rhombohedral iridium cobalt silicide (IrCoSi₄) [R3̄m]; r2SCAN meta-GGA; density of states within about 0.4 eV of the Fermi energy 0.320 states/eV per atom
trigonal Al₃B₃N₄As₂ [P3m1]; DFT (PBEsol); density of states within about 0.4 eV of the Fermi energy 0.113 states/eV per atom
HfSi5CGe5 [P3m1]; rev-vdW-DF2; density of states within about 0.4 eV of the Fermi energy 0.311 states/eV per atom
tetragonal intermetallic Zr₈CoPd₃ [P4/mmm], lattice fixed to that of Ti₈CoPd₃; v2-sregTM; density of states within about 0.4 eV of the Fermi energy 0.695 states/eV per atom